1. Ta2Mo3Ni (R-3m): DFT-PBEsol atomic volume 15.5 Å³/atom